[vdW-DF-cx] NaSbO2 (sodium antimonite) [C2/c, monoclinic], (001) slab, 4.4 Å film: calculated E_gap = 2.59 eV